First-principles data

Calculations on the band of the bend of SiH bonded to three Si (mixed with the symmetric Si-C stretch of CH3 bonded to Si; 3 modes per cell) at the reacting site after the step Si-H* + SiMe3Cl → Si-SiMe3* + HCl on Si(100)-(2×1) with the dangling bond of each dimer atom saturated by H (cell area 1.2 nm²) with rev-vdW-DF2 (remark: not checked against measurements; the product may have lower forms) yield an infrared intensity I_⊥ (per cell, field perpendicular to the surface plane) of 5.1 km/mol. With r2SCAN+rVV10, we obtain for the band of the Si-O stretch of O bonded to In and Si (one mode per cell) at the reacting site after the step O-H* + InMe3 → O-InMe2* + CH4 on (101) surface of α-cristobalite SiO2 with 4.9 Q³ silanols/nm² (cell area 1.6 nm²) (remark: not checked against measurements; the product may have lower forms) an infrared intensity I_⊥ (per cell, field perpendicular to the surface plane) of 150 km/mol.